Calculated properties

Formula  Space group  Case  Theory  Result
Ti₂TaSn  Fm-3m  -  HSE12  density of states within about 0.2 eV of the Fermi energy 0.616 states/eV per atom; average electron speed at the Fermi level 4.143 10⁵ m/s
ZrTiAs₂  R-3m  -  r²SCAN+SOC  density of states within about 0.2 eV of the Fermi energy 0.624 states/eV per atom; average electron speed at the Fermi level 4.323 10⁵ m/s
In₂Ag₂SnSb  P4mm  -  HISS+SOC  density of states within about 0.2 eV of the Fermi energy 0.285 states/eV per atom
ZrNi₄Ag  F-43m  -1.2% biaxial strain in the (001) plane  DFT (LDA)  density of states within about 0.2 eV of the Fermi energy 0.677 states/eV per atom; strain energy 3.943 meV atom⁻¹; mean in-plane normal stress in the tension-positive convention -4.594 GPa